Relaxed structures from a DFT study of these cases:
- N on Si's site with added H near the interface of pseudomorphic Si0.75Ge0.25 on Si(001)
- N on Si's site near the interface of pseudomorphic Si0.75Ge0.25 on Si(001)

They can include metastable forms and reference structures, such as a clean host or a free molecule. Learned potentials proposed many of the starting structures, and made any amorphous part.

A periodic cell (Ge30HNSi209, charge -2), relaxed in r2SCAN:
241
Lattice="12.174 0 0 0 12.174 0 0 0 32.9198" pbc="T T T"
Si 7.93 0.568 0.691
Si 11.576 1.831 0.706
Si 3.051 3.003 0.714
Si 6.696 4.255 0.694
Ge 10.371 5.439 0.738
Si 1.841 6.652 0.711
Si 5.486 7.889 0.703
Ge 9.136 9.083 0.729
Ge 0.643 10.283 0.701
Si 4.28 11.537 0.718
Ge 0.033 0.003 2.099
Si 3.675 1.187 2.086
Ge 7.329 2.411 2.09
Si 11.002 3.6 2.143
Si 2.414 4.816 2.064
Si 6.12 6.074 2.059
Si 1.241 8.443 2.11
Si 4.866 9.697 2.077
Si 8.494 10.938 2.083
Si 9.754 7.255 2.157
Ge 4.257 5.464 3.427
Si 6.692 10.291 3.436
Si 1.886 0.587 3.484
Si 5.489 1.759 3.465
Si 9.18 2.995 3.494
Si 0.652 4.224 3.507
Si 7.91 6.629 3.479
Si 11.601 7.851 3.489
Si 3.054 9.096 3.462
Ge 10.325 11.528 3.497
Si 3.613 7.273 4.836
Si 7.309 8.466 4.79
Si 11.004 9.676 4.83
Si 2.486 10.936 4.814
Si 6.124 12.11 4.804
Si 9.764 1.209 4.89
Ge 4.875 3.601 4.866
Ge 8.496 4.779 4.934
Si 0.008 6.031 4.877
Ge 1.291 2.389 4.95
Si 7.923 0.577 6.184
Si 1.832 6.639 6.236
Ge 5.492 7.806 6.191
Ge 9.165 9.029 6.186
Ge 0.651 10.351 6.227
Si 4.302 11.554 6.165
Si 11.562 1.803 6.288
Si 10.373 5.417 6.268
Si 3.158 2.976 6.388
Si 6.646 4.105 6.368
Si 2.417 4.831 7.647
Si 6.058 5.989 7.645
Si 9.724 7.214 7.622
Si 1.229 8.476 7.583
Ge 4.912 9.725 7.559
Ge 8.619 10.943 7.578
Si 0.131 0.048 7.653
Si 4.046 1.152 7.687
Si 7.047 2.143 7.686
Si 10.86 3.589 7.657
N 5.673 1.268 8.447
Si 6.756 10.324 8.925
Si 2.031 0.691 8.979
Si 8.944 2.955 8.987
Si 0.557 4.243 8.999
Si 4.215 5.494 9.023
Si 7.889 6.636 8.968
Ge 11.559 7.913 8.995
Ge 3.018 9.176 8.989
Si 10.45 11.596 9.005
H 5.208 2.671 9.831
Ge 6.086 0.131 10.053
Si 9.745 1.223 10.347
Si 1.284 2.471 10.355
Si 8.448 4.831 10.352
Si 0.016 6.076 10.378
Ge 3.637 7.325 10.421
Ge 7.312 8.508 10.363
Si 10.959 9.772 10.394
Si 2.373 11.015 10.358
Si 4.796 3.863 10.589
Ge 4.244 11.712 11.636
Si 7.875 0.713 11.655
Ge 11.6 1.823 11.721
Ge 10.297 5.523 11.714
Si 2.974 3.15 11.841
Si 6.688 4.38 11.839
Si 1.785 6.713 11.793
Si 5.489 7.935 11.789
Si 9.127 9.196 11.753
Si 0.602 10.375 11.753
Si 3.603 1.296 13.125
Si 7.299 2.498 13.1
Si 9.685 7.371 13.12
Si 1.227 8.569 13.113
Ge 4.892 9.827 13.105
Si 8.465 11.04 13.066
Si 12.171 12.166 13.143
Ge 10.95 3.685 13.16
Si 2.398 4.946 13.205
Si 6.094 6.17 13.213
Si 1.822 0.602 14.493
Ge 5.466 1.871 14.511
Si 9.08 3.097 14.511
Si 0.607 4.307 14.545
Si 4.252 5.536 14.541
Si 7.916 6.772 14.549
Ge 11.54 7.984 14.493
Si 3.03 9.179 14.499
Si 6.724 10.414 14.521
Si 10.308 11.604 14.459
Si 6.076 0.02 15.908
Ge 9.706 1.252 15.889
Ge 1.224 2.448 15.9
Si 4.864 3.721 15.912
Si 8.504 4.919 15.889
Ge 12.165 6.123 15.936
Si 3.655 7.368 15.888
Si 7.309 8.59 15.9
Si 10.913 9.821 15.884
Si 2.422 10.98 15.885
Si 0.586 10.392 17.245
Si 7.873 0.629 17.291
Si 11.55 1.853 17.294
Si 3.068 3.085 17.286
Si 6.693 4.307 17.266
Si 10.306 5.498 17.293
Si 1.857 6.752 17.286
Si 5.48 7.965 17.255
Si 9.124 9.18 17.272
Si 4.245 11.588 17.256
Si 12.166 0.024 18.637
Si 3.655 1.242 18.629
Si 7.293 2.472 18.632
Si 10.943 3.679 18.645
Si 2.439 4.908 18.637
Si 6.082 6.132 18.625
Si 9.723 7.342 18.633
Si 1.206 8.57 18.625
Si 4.86 9.773 18.63
Si 8.509 10.987 18.648
Si 1.825 0.634 19.991
Si 5.477 1.849 19.998
Si 9.121 3.062 20.003
Si 0.607 4.291 19.993
Si 4.265 5.509 19.997
Si 7.904 6.728 19.998
Si 11.56 7.938 19.989
Si 3.035 9.163 19.993
Si 6.685 10.369 20.002
Si 10.343 11.586 20.002
Si 6.085 0.022 21.363
Si 9.735 1.235 21.365
Si 1.216 2.458 21.353
Si 4.868 3.675 21.358
Si 8.516 4.893 21.356
Si 12.17 6.111 21.356
Si 3.645 7.331 21.356
Si 7.295 8.544 21.366
Si 10.952 9.756 21.36
Si 2.433 10.983 21.36
Si 7.914 0.619 22.726
Si 11.568 1.842 22.719
Si 3.043 3.06 22.718
Si 6.696 4.274 22.721
Si 10.347 5.493 22.718
Si 1.824 6.712 22.719
Si 5.472 7.927 22.724
Si 9.129 9.143 22.724
Si 0.608 10.362 22.72
Si 4.261 11.582 22.723
Si 0 0.011 24.082
Si 3.652 1.231 24.082
Si 7.305 2.444 24.084
Si 10.957 3.664 24.081
Si 2.433 4.881 24.081
Si 6.085 6.097 24.083
Si 9.738 7.313 24.084
Si 1.217 8.533 24.083
Si 4.869 9.752 24.084
Si 8.522 10.965 24.088
Si 1.829 0.613 25.444
Si 5.481 1.828 25.445
Si 9.135 3.045 25.445
Si 0.612 4.265 25.445
Si 4.263 5.479 25.444
Si 7.916 6.696 25.446
Si 11.568 7.916 25.445
Si 3.046 9.134 25.445
Si 6.698 10.349 25.448
Si 10.352 11.569 25.448
Si 6.089 -0.001 26.809
Si 9.743 1.218 26.81
Si 1.22 2.435 26.808
Si 4.872 3.65 26.806
Si 8.524 4.865 26.807
Si 0.003 6.087 26.808
Si 3.657 7.304 26.805
Si 7.31 8.52 26.808
Si 10.961 9.739 26.808
Si 2.438 10.959 26.807
Si 7.918 0.601 28.17
Si 11.572 1.819 28.174
Si 3.051 3.035 28.168
Si 6.7 4.248 28.169
Si 10.353 5.466 28.168
Si 1.834 6.689 28.167
Si 5.487 7.9 28.167
Si 9.138 9.124 28.171
Si 0.617 10.341 28.169
Si 4.266 11.558 28.173
Si 3.658 1.209 29.535
Si 7.307 2.421 29.536
Si 10.963 3.641 29.539
Si 2.443 4.86 29.528
Si 6.091 6.069 29.531
Si 9.743 7.289 29.527
Si 1.229 8.512 29.53
Si 4.88 9.723 29.526
Si 8.529 10.949 29.535
Si 0.009 12.162 29.533
Si 1.836 0.59 30.897
Si 5.484 1.807 30.903
Si 9.136 3.022 30.898
Si 0.625 4.245 30.894
Si 4.268 5.457 30.897
Si 7.92 6.673 30.89
Si 11.575 7.888 30.881
Si 3.063 9.104 30.893
Si 6.704 10.329 30.892
Si 10.36 11.551 30.897
Si 0.028 6.074 32.25
Si 7.29 8.49 32.244
Si 10.964 9.706 32.232
Si 2.482 10.938 32.244
Si 9.755 1.198 32.266
Si 1.228 2.416 32.26
Si 4.869 3.631 32.267
Si 8.515 4.842 32.252
Si 3.66 7.276 32.267
Si 6.097 12.149 32.261

A periodic cell (Ge30HNSi209, charge -2), relaxed in r2SCAN:
241
Lattice="12.174 0 0 0 12.174 0 0 0 32.9198" pbc="T T T"
Si 7.894 0.626 0.709
Si 11.541 1.871 0.725
Si 3.017 3.058 0.735
Si 6.662 4.308 0.714
Ge 10.316 5.495 0.739
Si 1.804 6.723 0.735
Si 5.448 7.953 0.722
Ge 9.099 9.162 0.738
Ge 0.589 10.342 0.735
Si 4.245 11.59 0.736
Si 3.633 1.24 2.106
Ge 7.283 2.465 2.114
Si 10.93 3.65 2.133
Si 2.378 4.886 2.078
Si 6.086 6.139 2.072
Si 9.723 7.333 2.143
Si 4.835 9.765 2.11
Si 8.451 11.01 2.114
Ge 12.131 0.052 2.154
Si 1.21 8.519 2.152
Ge 4.22 5.546 3.446
Si 1.836 0.637 3.499
Si 5.439 1.823 3.493
Si 9.131 3.042 3.524
Si 0.566 4.309 3.47
Si 7.886 6.736 3.468
Si 11.545 7.93 3.505
Si 3.025 9.196 3.512
Si 6.648 10.39 3.477
Ge 10.23 11.625 3.586
Si 7.286 8.562 4.805
Si 6.077 0.028 4.871
Ge 1.149 2.463 4.874
Ge 4.826 3.676 4.875
Ge 8.492 4.893 4.883
Si 12.136 6.103 4.877
Si 3.599 7.368 4.867
Si 10.943 9.744 4.869
Si 2.477 11.043 4.899
Si 9.588 1.288 5.027
Si 1.788 6.719 6.225
Ge 5.469 7.977 6.223
Ge 9.106 9.127 6.25
Ge 0.61 10.399 6.245
Si 11.494 1.838 6.296
Si 2.972 3.091 6.263
Si 6.645 4.296 6.279
Si 10.346 5.466 6.283
Si 4.281 11.723 6.289
Si 7.7 0.773 6.408
Si 2.372 4.91 7.609
Si 6.043 6.126 7.597
Si 9.695 7.263 7.641
Si 1.208 8.527 7.598
Si 0.058 0.068 7.668
Si 3.801 1.434 7.679
Si 10.862 3.623 7.676
Ge 4.923 9.868 7.653
Ge 8.507 11.037 7.656
Si 6.832 2.599 7.885
N 5.134 2.282 8.474
Si 4.239 5.45 8.938
Si 1.945 0.671 8.989
Si 8.988 2.949 9.009
Si 0.569 4.242 8.998
Si 7.883 6.622 8.988
Ge 11.554 7.911 9.009
Ge 3.029 9.157 9.002
Si 10.406 11.593 9.029
H 6.549 3.835 9.075
Si 6.723 10.438 9.118
Si 5.078 3.468 9.883
Ge 6.156 0.234 10.34
Si 9.725 1.19 10.399
Si 1.269 2.443 10.361
Si 8.489 4.803 10.367
Si 0.034 6.062 10.382
Ge 3.675 7.253 10.393
Ge 7.322 8.5 10.372
Si 10.972 9.764 10.411
Si 2.443 11.006 10.386
Si 3.228 2.983 11.538
Ge 11.606 1.77 11.733
Si 6.648 4.127 11.664
Ge 10.331 5.48 11.724
Ge 4.343 11.552 11.729
Si 7.978 0.536 11.827
Si 1.838 6.637 11.776
Si 5.523 7.824 11.79
Si 9.158 9.135 11.777
Si 0.651 10.333 11.752
Si 2.552 4.767 13.022
Si 3.649 1.216 13.07
Si 7.365 2.405 13.105
Si 6.106 5.962 13.097
Si 9.721 7.306 13.128
Si 1.268 8.497 13.105
Ge 10.987 3.632 13.162
Ge 4.904 9.673 13.166
Si 8.583 10.924 13.188
Si 0.039 12.112 13.157
Si 0.729 4.213 14.441
Si 1.879 0.556 14.475
Ge 5.498 1.798 14.485
Si 9.12 3.043 14.519
Si 4.284 5.432 14.487
Si 7.911 6.649 14.482
Ge 11.583 7.918 14.492
Si 3.048 9.071 14.539
Si 6.754 10.315 14.542
Si 10.403 11.511 14.533
Ge 9.749 1.193 15.894
Ge 1.264 2.389 15.883
Si 4.897 3.644 15.891
Si 8.54 4.858 15.886
Ge 0.075 6.024 15.872
Si 3.677 7.249 15.88
Si 7.332 8.473 15.878
Si 10.99 9.732 15.929
Si 2.46 10.92 15.874
Si 6.102 12.126 15.897
Si 5.501 7.881 17.243
Si 7.9 0.57 17.279
Si 11.589 1.806 17.289
Si 3.1 3.027 17.278
Si 6.718 4.247 17.255
Si 10.368 5.437 17.253
Si 1.888 6.668 17.287
Si 9.15 9.094 17.256
Si 0.647 10.331 17.269
Si 4.275 11.529 17.253
Si 3.679 1.187 18.626
Si 7.316 2.416 18.625
Si 10.972 3.63 18.639
Si 2.464 4.84 18.646
Si 6.106 6.067 18.625
Si 9.771 7.273 18.618
Si 1.253 8.501 18.631
Si 4.887 9.706 18.618
Si 8.531 10.92 18.628
Si 0.023 12.151 18.636
Si 1.847 0.594 19.995
Si 5.495 1.807 19.996
Si 9.14 3.023 19.994
Si 0.624 4.245 19.999
Si 4.285 5.461 20.002
Si 7.935 6.677 19.985
Si 11.59 7.895 19.986
Si 3.068 9.111 19.999
Si 6.706 10.321 19.992
Si 10.36 11.542 19.988
Si 9.748 1.196 21.355
Si 1.229 2.418 21.36
Si 4.883 3.633 21.363
Si 8.532 4.853 21.356
Si 0.015 6.074 21.359
Si 3.669 7.287 21.364
Si 7.319 8.5 21.357
Si 10.969 9.72 21.353
Si 2.452 10.941 21.358
Si 6.101 12.153 21.356
Si 7.922 0.594 22.722
Si 11.572 1.814 22.719
Si 3.05 3.035 22.724
Si 6.706 4.249 22.725
Si 10.356 5.469 22.719
Si 1.836 6.688 22.725
Si 5.492 7.9 22.726
Si 9.141 9.119 22.721
Si 0.618 10.338 22.718
Si 4.272 11.557 22.723
Si 3.656 1.21 24.087
Si 7.31 2.422 24.086
Si 10.96 3.643 24.084
Si 2.438 4.862 24.088
Si 6.093 6.076 24.09
Si 9.743 7.294 24.086
Si 1.221 8.516 24.086
Si 4.877 9.73 24.086
Si 8.528 10.946 24.088
Si 0.003 12.165 24.085
Si 1.825 0.609 25.449
Si 5.479 1.824 25.45
Si 9.132 3.04 25.45
Si 3.045 9.131 25.449
Si 0.608 4.26 25.451
Si 4.261 5.476 25.451
Si 7.915 6.692 25.453
Si 11.566 7.912 25.451
Si 6.697 10.345 25.451
Si 10.349 11.564 25.453
Si 6.082 -0.001 26.815
Si 9.737 1.219 26.819
Si 1.214 2.436 26.816
Si 4.866 3.65 26.815
Si 8.517 4.865 26.816
Si 12.169 6.087 26.816
Si 3.647 7.305 26.812
Si 7.301 8.521 26.816
Si 10.953 9.739 26.816
Si 2.431 10.959 26.813
Si 7.903 0.617 28.178
Si 11.561 1.837 28.183
Si 3.037 3.051 28.18
Si 6.686 4.265 28.181
Si 10.339 5.482 28.179
Si 1.82 6.704 28.179
Si 5.468 7.919 28.175
Si 9.123 9.14 28.179
Si 0.604 10.355 28.178
Si 4.251 11.575 28.18
Si 12.168 0.009 29.542
Si 3.64 1.228 29.548
Si 7.289 2.44 29.547
Si 2.424 4.88 29.543
Si 6.066 6.094 29.541
Si 9.721 7.31 29.538
Si 1.208 8.532 29.543
Si 4.856 9.746 29.539
Si 8.51 10.969 29.544
Si 10.947 3.664 29.553
Si 1.812 0.625 30.914
Si 5.46 1.843 30.918
Si 9.112 3.055 30.909
Si 0.601 4.281 30.915
Si 4.24 5.495 30.915
Si 7.887 6.714 30.9
Si 11.546 7.923 30.895
Si 3.032 9.145 30.911
Si 6.676 10.368 30.902
Si 10.337 11.588 30.903
Si 10.934 9.751 32.243
Si 6.068 0.014 32.278
Si 9.726 1.235 32.28
Si 1.2 2.452 32.281
Si 4.84 3.671 32.285
Si 8.475 4.884 32.255
Si 12.171 6.117 32.271
Si 3.629 7.323 32.285
Si 7.258 8.538 32.26
Si 2.442 10.979 32.273

A periodic cell (Ge30HNSi209, charge -1, net moment 1 μB), relaxed in r2SCAN:
241
Lattice="12.174 0 0 0 12.174 0 0 0 32.9198" pbc="T T T"
Si 7.93 0.567 0.692
Si 11.576 1.83 0.707
Si 3.051 3.002 0.713
Si 6.697 4.254 0.695
Ge 10.372 5.438 0.738
Si 1.842 6.652 0.71
Si 5.486 7.888 0.702
Ge 9.137 9.082 0.728
Ge 0.644 10.282 0.7
Si 4.28 11.536 0.718
Ge 0.034 0.002 2.098
Si 3.675 1.186 2.086
Ge 7.329 2.41 2.09
Si 11.003 3.599 2.144
Si 2.416 4.816 2.064
Si 6.121 6.073 2.059
Si 1.242 8.443 2.109
Si 4.867 9.697 2.077
Si 8.495 10.937 2.082
Si 9.755 7.254 2.156
Ge 4.258 5.463 3.428
Si 6.693 10.291 3.436
Si 1.885 0.586 3.484
Si 5.489 1.758 3.466
Si 9.179 2.993 3.494
Si 0.653 4.223 3.509
Si 7.911 6.628 3.48
Si 11.602 7.851 3.488
Si 3.055 9.095 3.463
Ge 10.327 11.527 3.495
Si 3.614 7.273 4.836
Si 7.309 8.465 4.791
Si 11.005 9.676 4.83
Si 2.486 10.936 4.814
Si 6.125 12.109 4.804
Si 9.765 1.207 4.889
Ge 4.875 3.6 4.866
Ge 8.498 4.779 4.934
Si 0.01 6.032 4.876
Ge 1.292 2.388 4.952
Si 7.925 0.575 6.183
Si 1.833 6.639 6.237
Ge 5.492 7.805 6.191
Ge 9.165 9.029 6.186
Ge 0.651 10.35 6.227
Si 4.303 11.553 6.165
Si 11.561 1.802 6.288
Si 10.374 5.417 6.267
Si 3.159 2.975 6.389
Si 6.647 4.105 6.366
Si 2.419 4.831 7.647
Si 6.059 5.988 7.645
Si 9.726 7.213 7.621
Si 1.229 8.476 7.584
Ge 4.912 9.723 7.559
Ge 8.62 10.941 7.577
Si 0.131 0.047 7.652
Si 4.048 1.151 7.69
Si 7.049 2.141 7.685
Si 10.861 3.59 7.657
N 5.676 1.267 8.448
Si 6.756 10.323 8.923
Si 2.03 0.691 8.981
Si 8.947 2.955 8.987
Si 0.557 4.243 9
Si 4.217 5.492 9.024
Si 7.89 6.636 8.967
Ge 11.558 7.913 8.995
Ge 3.019 9.175 8.99
Si 10.45 11.595 9.005
H 5.196 2.663 9.836
Ge 6.083 0.13 10.051
Si 9.747 1.223 10.347
Si 1.284 2.472 10.356
Si 8.448 4.832 10.352
Si 0.015 6.076 10.379
Ge 3.639 7.324 10.42
Ge 7.314 8.508 10.362
Si 10.959 9.772 10.394
Si 2.374 11.015 10.358
Si 4.793 3.86 10.591
Ge 4.244 11.713 11.636
Si 7.874 0.714 11.653
Ge 11.6 1.824 11.721
Ge 10.296 5.523 11.714
Si 2.971 3.152 11.845
Si 6.686 4.379 11.837
Si 1.785 6.713 11.793
Si 5.49 7.935 11.787
Si 9.127 9.195 11.754
Si 0.601 10.375 11.754
Si 3.603 1.297 13.126
Si 7.299 2.498 13.099
Si 9.686 7.371 13.12
Si 1.227 8.569 13.114
Ge 4.893 9.827 13.105
Si 8.464 11.041 13.065
Si 12.171 12.167 13.143
Ge 10.951 3.685 13.16
Si 2.396 4.947 13.207
Si 6.093 6.17 13.211
Si 1.821 0.603 14.494
Ge 5.466 1.872 14.511
Si 9.081 3.097 14.511
Si 0.605 4.308 14.547
Si 4.251 5.536 14.541
Si 7.915 6.771 14.549
Ge 11.54 7.984 14.494
Si 3.03 9.179 14.499
Si 6.723 10.414 14.521
Si 10.306 11.606 14.458
Si 6.076 0.021 15.907
Ge 9.706 1.253 15.89
Ge 1.223 2.449 15.901
Si 4.864 3.722 15.912
Si 8.504 4.92 15.889
Ge 12.163 6.124 15.938
Si 3.655 7.369 15.887
Si 7.309 8.59 15.9
Si 10.911 9.821 15.882
Si 2.422 10.981 15.884
Si 0.585 10.393 17.243
Si 7.873 0.63 17.291
Si 11.55 1.853 17.294
Si 3.068 3.086 17.285
Si 6.693 4.308 17.266
Si 10.305 5.499 17.293
Si 1.856 6.753 17.285
Si 5.479 7.965 17.255
Si 9.123 9.18 17.272
Si 4.244 11.589 17.256
Si 12.165 0.025 18.637
Si 3.655 1.243 18.63
Si 7.293 2.473 18.633
Si 10.943 3.68 18.645
Si 2.439 4.909 18.637
Si 6.081 6.132 18.625
Si 9.722 7.343 18.634
Si 1.205 8.571 18.625
Si 4.859 9.774 18.631
Si 8.509 10.988 18.648
Si 1.825 0.634 19.991
Si 5.476 1.85 19.999
Si 9.121 3.062 20.003
Si 0.607 4.291 19.992
Si 4.264 5.509 19.997
Si 7.903 6.729 19.998
Si 11.56 7.938 19.989
Si 3.034 9.164 19.992
Si 6.684 10.37 20.003
Si 10.343 11.587 20.002
Si 6.085 0.023 21.363
Si 9.735 1.236 21.364
Si 1.216 2.459 21.353
Si 4.868 3.676 21.358
Si 8.515 4.894 21.356
Si 12.17 6.112 21.355
Si 3.645 7.332 21.356
Si 7.294 8.545 21.367
Si 10.951 9.757 21.36
Si 2.433 10.984 21.36
Si 7.913 0.619 22.726
Si 11.567 1.842 22.718
Si 3.042 3.06 22.718
Si 6.696 4.274 22.722
Si 10.346 5.493 22.717
Si 1.824 6.712 22.719
Si 5.471 7.928 22.724
Si 9.128 9.143 22.724
Si 0.608 10.363 22.719
Si 4.26 11.583 22.723
Si -0.001 0.012 24.082
Si 3.651 1.232 24.083
Si 7.305 2.445 24.084
Si 10.957 3.665 24.081
Si 2.433 4.882 24.081
Si 6.085 6.098 24.083
Si 9.738 7.313 24.083
Si 1.217 8.534 24.083
Si 4.868 9.753 24.085
Si 8.522 10.966 24.088
Si 1.828 0.614 25.444
Si 5.481 1.828 25.445
Si 9.134 3.045 25.445
Si 0.611 4.265 25.445
Si 4.262 5.48 25.444
Si 7.916 6.697 25.445
Si 11.567 7.916 25.445
Si 3.046 9.135 25.446
Si 6.697 10.35 25.448
Si 10.352 11.57 25.448
Si 6.089 -0.001 26.809
Si 9.743 1.218 26.811
Si 1.219 2.436 26.808
Si 4.872 3.651 26.806
Si 8.524 4.866 26.807
Si 0.003 6.087 26.808
Si 3.657 7.304 26.805
Si 7.31 8.52 26.808
Si 10.961 9.739 26.808
Si 2.438 10.959 26.807
Si 7.917 0.601 28.171
Si 11.572 1.819 28.174
Si 3.051 3.035 28.168
Si 6.7 4.248 28.169
Si 10.353 5.466 28.168
Si 1.834 6.689 28.167
Si 5.487 7.9 28.166
Si 9.137 9.124 28.171
Si 0.617 10.34 28.169
Si 4.265 11.558 28.172
Si 3.658 1.209 29.535
Si 7.307 2.421 29.536
Si 10.963 3.642 29.539
Si 2.443 4.86 29.528
Si 6.091 6.07 29.531
Si 9.743 7.29 29.527
Si 1.23 8.512 29.53
Si 4.881 9.723 29.525
Si 8.529 10.949 29.535
Si 0.009 12.161 29.533
Si 1.835 0.59 30.897
Si 5.484 1.807 30.904
Si 9.136 3.021 30.898
Si 0.625 4.245 30.894
Si 4.268 5.457 30.897
Si 7.92 6.672 30.89
Si 11.576 7.888 30.881
Si 3.064 9.104 30.892
Si 6.703 10.329 30.892
Si 10.36 11.55 30.897
Si 0.029 6.074 32.25
Si 7.29 8.49 32.244
Si 10.964 9.706 32.233
Si 2.482 10.937 32.243
Si 9.755 1.198 32.267
Si 1.228 2.416 32.261
Si 4.869 3.631 32.267
Si 8.517 4.842 32.253
Si 3.661 7.275 32.267
Si 6.097 12.148 32.262
